{"compound": "HfMn3Fe3SiGe5", "space_group": "No. 3", "method": "DFT-PBEsol", "shortest Ge–X distance (X in the first shell) [Å]": 2.441, "largest Ge–ligand distance in the first coordination shell [Å]": 3.131}
{"compound": "Ge2Ti2Te5", "space_group": "No. 164", "system": "+2% uniaxial strain along [11-20]", "method": "rev-vdW-DF2", "remark": "doubtful", "shortest Ge–X distance (X in the first shell) [Å]": 2.918}